Computed values

At the PBE level, a Ti_Hf center (next to 3 C and 3 N) in ZrHf2CN2 [P3m1] (site fraction 1/8) shows a density of states within about 0.4 eV of the Fermi energy of 0.298 states/eV per atom.
At the PBEsol level, a W_Ti center in titanium cobalt nickel silicide TiCo2NiSi5 [Imm2] (site fraction 1/4) shows a density of states within about 0.4 eV of the Fermi energy of 0.348 states/eV per atom.
At the LDA level, V substituting for Ti (site 2 of 2) in HfTi3Si8 [C222] (1 in 6) shows a density of states within about 0.4 eV of the Fermi energy of 0.307 states/eV per atom.
At the PBE level, AlGa2N2As [P3m1] shows a density of states within about 0.4 eV of the Fermi energy of 0.173 states/eV per atom.
At the GFN1-xTB (tight binding) level, WTiMoS6 [P3m1] (remark: doubtful: it relaxed to a cell whose proportions differ from the given one's by over 8%) shows a density of states within about 0.4 eV of the Fermi energy of 0.378 states/eV per atom, a G_VRH of 25.51 GPa, a VRH-averaged elastic modulus E of 66.61 GPa, an elastic constant C11 of 163.9 GPa, an elastic constant C12 of 46.70 GPa and an elastic constant C13 of 15.33 GPa.
At the LAK level, TaZrTi2Ge4Si4 [C222] shows a density of states within about 0.4 eV of the Fermi energy of 0.260 states/eV per atom.
At the PBE level, a neutral C interstitial in ZrTa2C3 [Pmmn] (24-atom cell) shows a density of states within about 0.4 eV of the Fermi energy of 0.259 states/eV per atom.
According to PBEsol, a Si_Al center (site 3 of 4) in TiMoAl4 intermetallic [Amm2] (site fraction 1/24) has a density of states within about 0.4 eV of the Fermi energy of 0.605 states/eV per atom.